Computed values

[RPBE at r2SCAN's lattice] diamond cubic Si (Fd-3m, #227), C at a substitutional site, charge 0, Td symmetry, local vibrational mode: the only one, 3-fold degenerate: vibrational wavenumber in the harmonic approximation using a cell with 64 sites and a single k point = 587 1/cm
[PBEsol at r2SCAN's lattice] beta-Si3N4, C atom occupying a Si lattice site neighboring a C atom occupying a Si lattice site, charge -2, Cs symmetry, local vibrational mode: the 3rd highest of 3 found about its light atoms, in a phonon gap (remark: its lab check passed, but had no case like this; further local modes may be missing; may lie within the host's longitudinal optical band): vibrational wavenumber in the harmonic approximation using a cell with 84 sites and a single k point = 750 1/cm
[DFT-PBEsol] OH-covered monoclinic HfO2(-111) (2.3 terminal OH nm⁻², 2.3 bridging OH nm⁻²), band of the torsion of CH3 bonded to N (mixed with the skeletal bend at Si bonded to two C, N and O; the higher in wavenumber of 2 such; one mode per cell) at the reacting site after the step O-H* + SiMe2(NMe2)2 → O-SiMe2(NMe2)* + HNMe2, cell area 1.3 nm² (remark: such values missed their lab check in r2SCAN+rVV10; the product may have lower forms): harmonic vibrational frequency = 322 1/cm
[ωB97X-D3(BJ)] gaseous ZnF(OH)⁺, doublet, cation of: fluoro(hydroxo)zinc: harmonic wave number ν̃ of vibration 1 of 6 in order of increasing energy = 110 1/cm, harmonic wave number ν̃ of vibration 2 of 6 in order of increasing energy = 118 1/cm, harmonic wave number ν̃ of vibration 3 of 6 in order of increasing energy = 404 1/cm, harmonic wave number ν̃ of vibration 4 of 6 in order of increasing energy = 613 1/cm, harmonic wave number ν̃ of vibration 5 of 6 in order of increasing energy = 754 1/cm, harmonic wave number ν̃ of vibration 6 of 6 in order of increasing energy = 3586 1/cm
[rev-vdW-DF2] Ge(100)-(2×1) with 0.5 ML OH and 0.5 ML H (one of each on every dimer, OH all on one side of the row), band of the N-C stretch of CH3 bonded to N (mixed with the C-C stretch of CH3 bonded to C; skeletal bend at Hf bonded to three N and O; the lower in wavenumber of 2 such; one mode per cell) at the reacting site after the step O-H* + Hf(NEtMe)4 → O-Hf(NEtMe)3* + HNEtMe, cell area 1.3 nm² (remark: the product may have lower forms): harmonic vibrational frequency = 1007 1/cm
[RPBE at r2SCAN's lattice] c-In2O3, missing O atom neighboring interstitial H, charge +1, C1 symmetry, local vibrational mode: the 3rd highest of 3 (remark: the H fills the vacancy; may lie within the host's longitudinal optical band): harmonic frequency = 663 1/cm
[DFT-PBEsol] hydroxylated MgO(111), with 13.1 bridging OH per nm², band of the umbrella of CH3 bonded to Si (3 modes per cell) at the reacting site after the step O-H* + SiMe3(NMe2) → O-SiMe3* + HNMe2, cell area 0.9 nm² (remark: such values missed their lab check in r2SCAN+rVV10; the product may have lower forms): intensity-weighted centroid of the harmonic frequencies = 1189 1/cm
[ωB97X-D3(BJ)] gaseous RhOCl, name: chlorooxorhodium: harmonic wave number ν̃ of vibration 1 of 3 in order of increasing energy = 120 1/cm, harmonic wave number ν̃ of vibration 2 of 3 in order of increasing energy = 393 1/cm, harmonic wave number ν̃ of vibration 3 of 3 in order of increasing energy = 1016 1/cm
[ωB97X-D3(BJ)] gaseous LaF3, name: lanthanum trifluoride: harmonic wave number ν̃ of vibration 1 of 6 in order of increasing energy = 52 1/cm, harmonic wave number ν̃ of vibration 2 of 6 in order of increasing energy = 122 1/cm, harmonic wave number ν̃ of vibration 3 of 6 in order of increasing energy = 124 1/cm, harmonic wave number ν̃ of vibration 4 of 6 in order of increasing energy = 515 1/cm, harmonic wave number ν̃ of vibration 5 of 6 in order of increasing energy = 515 1/cm, harmonic wave number ν̃ of vibration 6 of 6 in order of increasing energy = 527 1/cm
[rev-vdW-DF2] OH-terminated α-cristobalite SiO2(101) with 4.9 single Si-OH groups per nm², band of the skeletal bend at Mo bonded to three N and O (mixed with the skeletal bend at C bonded to three C and N; the lower in wavenumber of 2 such; 2 modes per cell) at the reacting site after the step O-H* + Mo(NtBu)2(NMe2)2 → O-Mo(NtBu)2(NMe2)* + HNMe2, cell area 1.6 nm² (remark: such values missed their lab check in r2SCAN+rVV10; the product may have lower forms; less sure, as it couples to atoms that were held): intensity-weighted centroid of the harmonic frequencies = 513 1/cm
[DFT-r2SCAN] 4H-SiC (P63mc, #186), B atom occupying a Si lattice site, 4H polytype, charge -1, C3v symmetry, local vibrational mode: the highest of 3, mostly of atoms other than the defect's B, in a phonon gap (remark: its lab check passed, but had no case like this): harmonic frequency = 718 1/cm
[ωB97X-D3(BJ)] gaseous IrOI2, name: diiodooxoiridium: harmonic wave number ν̃ of vibration 1 of 6 in order of increasing energy = 58 1/cm, harmonic wave number ν̃ of vibration 2 of 6 in order of increasing energy = 98 1/cm, harmonic wave number ν̃ of vibration 3 of 6 in order of increasing energy = 179 1/cm, harmonic wave number ν̃ of vibration 4 of 6 in order of increasing energy = 218 1/cm, harmonic wave number ν̃ of vibration 5 of 6 in order of increasing energy = 269 1/cm, harmonic wave number ν̃ of vibration 6 of 6 in order of increasing energy = 1063 1/cm